DFT results

Stillinger-Weber (force field) predicts that orthorhombic ordered HgS$_{0.25}$Se$_{0.25}$Te$_{0.5}$ in Amm2 has a bulk modulus of 49 GPa.
PBEsol predicts that triclinic ordered Mg$_{0.5}$Cd$_{0.5}$AgScTe$_3$ in P1 has a bulk modulus of 42 GPa.
HSE06 gives Mg2LaYZn4In2 in C222 a bulk modulus of 61 GPa.
PBEsol predicts that triclinic Cu$_3$AgGe$_2$S$_4$Te$_2$ in P1 has a bulk modulus of 70 GPa.
PBEsol gives Pt4GeSi in P4/mmm a bulk modulus of 213 GPa.
PBEsol gives double perovskite Ba$_2$ScNbO$_6$ a bulk modulus of 160 GPa.
HISS+SOC predicts that hexagonal KAuI$_2$ in P6$_3$/mmc has a bulk modulus of 7 GPa.
MACE-MPA-0 (machine-learned potential) predicts that cubic HfNbCr$_4$ in F$\bar{4}$3m has a bulk modulus of 202 GPa.